tetragonal Sb2Sr2ZnFe2O8 (I4/mmm) by optB88-vdW => magnetic moment 0.37 μB/atom